First-principles data

[ωB97M-V/SMD//B3LYP-D4] Si–N bond cleavage in Si(CH3)2(NH2)-NHSiH3 (a cluster model of SiCN) by H3PO4 in aqueous solution, associative attack at 1 molar etchant, with 3 more water molecules included explicitly (remark: this method missed its lab check; ωB97M-V's Si-N barriers are far below those from measured etch rates): gas-phase electronic part of the Gibbs energy barrier at 25 °C = 103.1 kJ/mol, continuum solvation part of the Gibbs energy barrier at 25 °C = -82.2 kJ/mol, zero-point part of the Gibbs energy barrier at 25 °C = 3.7 kJ/mol, thermal enthalpy part of the Gibbs energy barrier at 25 °C = -3.1 kJ/mol, entropic (-TΔS) part of the Gibbs energy barrier at 25 °C = 6.7 kJ/mol
[ωB97M-V/SMD//B3LYP-D4] Si–Si oxidation in Si(OH)3–SiH3 (Si cluster model) by CH3COOOH(aq), 3 extra explicit H2O, [etchant] = 1 M, multistep oxidation pathway (remark: this method missed its lab check): gas-phase electronic part of the Gibbs energy barrier at 25 °C = -2.5 kJ/mol, continuum solvation part of the Gibbs energy barrier at 25 °C = 20.1 kJ/mol, zero-point part of the Gibbs energy barrier at 25 °C = 8.7 kJ/mol, thermal enthalpy part of the Gibbs energy barrier at 25 °C = -4.2 kJ/mol, entropic (-TΔS) part of the Gibbs energy barrier at 25 °C = 61.8 kJ/mol
[ωB97M-V/SMD//B3LYP-D4] aqueous-phase reaction of HF2⁻ with Si(OH)3-SiH3 (Si cluster model) that breaks the Si-Si bond, no further explicit waters, etchant at 1 mol/L, associative path (remark: this method missed its lab check; B3LYP-D4 and ωB97M-V disagree, so the saddle may be misplaced; with so few waters the separated reactants lie too high, so the etchant seems too reactive): gas-phase electronic part of the Gibbs energy barrier at 25 °C = 8.0 kJ/mol, continuum solvation part of the Gibbs energy barrier at 25 °C = 36.2 kJ/mol, zero-point part of the Gibbs energy barrier at 25 °C = -1.7 kJ/mol, thermal enthalpy part of the Gibbs energy barrier at 25 °C = 1.5 kJ/mol, entropic (-TΔS) part of the Gibbs energy barrier at 25 °C = -3.1 kJ/mol
[ωB97M-V/SMD//B3LYP-D4] the aqueous cleavage of the Si-O bond of Si(OSiH3)2F-OSiH3 (a cluster model of SiO2) by HO2⁻ (keeping its O-O bond), 3 further explicit waters, etchant at 1 mol/L, associative path (remark: this method missed its lab check): gas-phase electronic part of the Gibbs energy barrier at 25 °C = 61.2 kJ/mol, continuum solvation part of the Gibbs energy barrier at 25 °C = 15.2 kJ/mol, zero-point part of the Gibbs energy barrier at 25 °C = -7.5 kJ/mol, thermal enthalpy part of the Gibbs energy barrier at 25 °C = -0.1 kJ/mol, entropic (-TΔS) part of the Gibbs energy barrier at 25 °C = 1.0 kJ/mol
[ωB97M-V/SMD//B3LYP-D4] the aqueous cleavage of the Ge-H bond of GeH(GeH3)2-H (a cluster model of germanium) by HO2⁻ (keeping its O-O bond), 3 further explicit waters, etchant at 1 mol/L, direct path with no adduct (remark: this method missed its lab check; ωB97M-V's barriers for Ge and SiGe are far above those from measured etch rates): gas-phase electronic part of the Gibbs energy barrier at 25 °C = 22.3 kJ/mol, continuum solvation part of the Gibbs energy barrier at 25 °C = 63.7 kJ/mol, zero-point part of the Gibbs energy barrier at 25 °C = -5.8 kJ/mol, thermal enthalpy part of the Gibbs energy barrier at 25 °C = 0.6 kJ/mol, entropic (-TΔS) part of the Gibbs energy barrier at 25 °C = 51.7 kJ/mol
[ωB97M-V/SMD//B3LYP-D4] the aqueous cleavage of the Si-N bond of SiF3-N(SiH3)2 (a cluster model of silicon nitride) by water, 3 further explicit waters, in pure water, associative path (remark: this method missed its lab check; ωB97M-V's Si-N barriers are far below those from measured etch rates): gas-phase electronic part of the Gibbs energy barrier at 25 °C = -1.2 kJ/mol, continuum solvation part of the Gibbs energy barrier at 25 °C = -23.7 kJ/mol, zero-point part of the Gibbs energy barrier at 25 °C = 3.7 kJ/mol, thermal enthalpy part of the Gibbs energy barrier at 25 °C = -4.1 kJ/mol, entropic (-TΔS) part of the Gibbs energy barrier at 25 °C = 56.4 kJ/mol
[ωB97M-V/SMD//B3LYP-D4] the aqueous cleavage of the Hf-N bond of Hf(OH)3-NHHf(OH)3 (a cluster model of the oxidised surface of a nitride of Hf) by H3PO4, 3 further explicit waters, etchant at 1 mol/L, a path on which the metal first binds the new group (remark: this method missed its lab check; rough, as its top isn't a saddle; the metal has fewer neighbors than in many solids, so may react far more easily than its film; the metal may hold too few waters; ωB97M-V's barriers on metals are below measured ones; forms with a further bridge, which can be much lower, were left out): gas-phase electronic part of the Gibbs energy barrier at 25 °C = 93.8 kJ/mol, continuum solvation part of the Gibbs energy barrier at 25 °C = -19.1 kJ/mol, zero-point part of the Gibbs energy barrier at 25 °C = -7.0 kJ/mol, thermal enthalpy part of the Gibbs energy barrier at 25 °C = 0.5 kJ/mol, entropic (-TΔS) part of the Gibbs energy barrier at 25 °C = -0.8 kJ/mol
[ωB97M-V/SMD//B3LYP-D4] H3PO4-promoted Si–N hydrolysis of the silicon nitride model cluster Si(NH2)3-NHSi(NH2)3 in water, associative attack at 1 molar etchant, with 3 more water molecules included explicitly (remark: this method missed its lab check; probably overstates the barrier, as another protonated group would leave first; ωB97M-V's Si-N barriers are far below those from measured etch rates): gas-phase electronic part of the Gibbs energy barrier at 25 °C = 27.9 kJ/mol, continuum solvation part of the Gibbs energy barrier at 25 °C = 30.8 kJ/mol, zero-point part of the Gibbs energy barrier at 25 °C = -15.6 kJ/mol, thermal enthalpy part of the Gibbs energy barrier at 25 °C = 0.7 kJ/mol, entropic (-TΔS) part of the Gibbs energy barrier at 25 °C = -2.5 kJ/mol
[ωB97M-V/SMD//B3LYP-D4] aqueous cleavage of the Ga-O bond of Ga(OH)2(H2O)-OSi(OH)3 (a cluster model of a silicate of Ga) by acid hydrolysis with H3O⁺, microsolvated by 3 additional H2O, c(etchant) = 1 mol/L, bond hydrolysis (remark: this method missed its lab check; the metal has fewer neighbors than in many solids, so may react far more easily than its film; the metal may hold too few waters; ωB97M-V's barriers on metals are below measured ones; forms with a further bridge, which can be much lower, were left out): gas-phase electronic part of the Gibbs energy barrier at 25 °C = -30.7 kJ/mol, continuum solvation part of the Gibbs energy barrier at 25 °C = 61.3 kJ/mol, zero-point part of the Gibbs energy barrier at 25 °C = -3.5 kJ/mol, thermal enthalpy part of the Gibbs energy barrier at 25 °C = -3.2 kJ/mol, entropic (-TΔS) part of the Gibbs energy barrier at 25 °C = 6.9 kJ/mol
[ωB97M-V/SMD//B3LYP-D4] Si(SiH3)3-F + H2O (aqueous Si-F cleavage assisted by H3PO4, cluster model of halogen-etched Si), with 3 extra water molecules treated explicitly, 1 mol L⁻¹ etchant, direct pathway involving no adduct (remark: this method missed its lab check): gas-phase electronic part of the Gibbs energy barrier at 25 °C = 11.8 kJ/mol, continuum solvation part of the Gibbs energy barrier at 25 °C = 5.4 kJ/mol, zero-point part of the Gibbs energy barrier at 25 °C = -3.1 kJ/mol, thermal enthalpy part of the Gibbs energy barrier at 25 °C = -3.2 kJ/mol, entropic (-TΔS) part of the Gibbs energy barrier at 25 °C = 62.7 kJ/mol
[ωB97M-V/SMD//B3LYP-D4] oxidation of the SiGe model compound Ge(SiH3)3–H at the Ge–H bond with HO2⁻ in aqueous solution, 3 extra explicit waters, c(etchant) = 1 mol/L, oxidation in one step (remark: this method missed its lab check; probably too high, as this functional overestimates saddles with a long O-O bond; ωB97M-V's barriers for Ge and SiGe are far above those from measured etch rates): gas-phase electronic part of the Gibbs energy barrier at 25 °C = 37.8 kJ/mol, continuum solvation part of the Gibbs energy barrier at 25 °C = 46.4 kJ/mol, zero-point part of the Gibbs energy barrier at 25 °C = -5.3 kJ/mol, thermal enthalpy part of the Gibbs energy barrier at 25 °C = 3.8 kJ/mol, entropic (-TΔS) part of the Gibbs energy barrier at 25 °C = 43.7 kJ/mol
[ωB97M-V/SMD//B3LYP-D4] hydrolysis of the Si–C bond in Si(OH)3-CH(SiH3)2 (a cluster model of SiC or SiCO) by water in aqueous solution, model with 3 extra explicit waters, reacting associatively in pure water (remark: this method missed its lab check): gas-phase electronic part of the Gibbs energy barrier at 25 °C = 146.5 kJ/mol, continuum solvation part of the Gibbs energy barrier at 25 °C = -42.4 kJ/mol, zero-point part of the Gibbs energy barrier at 25 °C = 3.9 kJ/mol, thermal enthalpy part of the Gibbs energy barrier at 25 °C = -1.7 kJ/mol, entropic (-TΔS) part of the Gibbs energy barrier at 25 °C = 46.6 kJ/mol
[ωB97M-V/SMD//B3LYP-D4] aqueous oxidation of the Si-H bond of Si(OSiH3)3-H (a cluster model of silicon's native oxide) by peracetic acid with HF, 3 more explicit waters, c(etchant) = 1 mol/L, etchant preassembled, oxidation in multiple steps (remark: this method missed its lab check): gas-phase electronic part of the Gibbs energy barrier at 25 °C = 49.3 kJ/mol, continuum solvation part of the Gibbs energy barrier at 25 °C = -1.7 kJ/mol, zero-point part of the Gibbs energy barrier at 25 °C = 3.4 kJ/mol, thermal enthalpy part of the Gibbs energy barrier at 25 °C = -4.6 kJ/mol, entropic (-TΔS) part of the Gibbs energy barrier at 25 °C = 68.5 kJ/mol
[ωB97M-V/SMD//B3LYP-D4] aqueous cleavage of the Si-O bond of Si(C3H7)(OH)2-OSiH3 (a cluster model of a low-k film or a silane's monolayer) by HF with H3O⁺, associative mechanism, 3 additional explicit waters, preformed etchant complex at 1 mol/L (remark: this method missed its lab check): gas-phase electronic part of the Gibbs energy barrier at 25 °C = -64.4 kJ/mol, continuum solvation part of the Gibbs energy barrier at 25 °C = 65.8 kJ/mol, zero-point part of the Gibbs energy barrier at 25 °C = 8.7 kJ/mol, thermal enthalpy part of the Gibbs energy barrier at 25 °C = -1.0 kJ/mol, entropic (-TΔS) part of the Gibbs energy barrier at 25 °C = 58.7 kJ/mol
[ωB97M-V/SMD//B3LYP-D4] aqueous cleavage of the Sn-O bond of Sn(OH)3-OZn(OH)(H2O)2 (a cluster model of an oxide of In, Ga, Zn or Sn, such as IGZO or ITO) by HF with H3O⁺, 3 extra explicit H2O, [preassociated etchant] = 1 M, via initial coordination of the entering group to the metal (remark: this method missed its lab check; the metal has fewer neighbors than in many solids, so may react far more easily than its film; the metal may hold too few waters; ωB97M-V's barriers on metals are below measured ones; forms with a further bridge, which can be much lower, were left out): gas-phase electronic part of the Gibbs energy barrier at 25 °C = 90.8 kJ/mol, continuum solvation part of the Gibbs energy barrier at 25 °C = -46.0 kJ/mol, zero-point part of the Gibbs energy barrier at 25 °C = -9.4 kJ/mol, thermal enthalpy part of the Gibbs energy barrier at 25 °C = -4.4 kJ/mol, entropic (-TΔS) part of the Gibbs energy barrier at 25 °C = 9.2 kJ/mol
[ωB97M-V/SMD//B3LYP-D4] the aqueous cleavage of the Si-O bond of Si(CH3)2(OH)-OSiH3 (a cluster model of a low-k organosilicate) by water (helped by H3PO4), 3 further explicit waters, etchant at 1 mol/L, associative path (remark: this method missed its lab check): gas-phase electronic part of the Gibbs energy barrier at 25 °C = -2.6 kJ/mol, continuum solvation part of the Gibbs energy barrier at 25 °C = 34.2 kJ/mol, zero-point part of the Gibbs energy barrier at 25 °C = 7.1 kJ/mol, thermal enthalpy part of the Gibbs energy barrier at 25 °C = -4.1 kJ/mol, entropic (-TΔS) part of the Gibbs energy barrier at 25 °C = 65.2 kJ/mol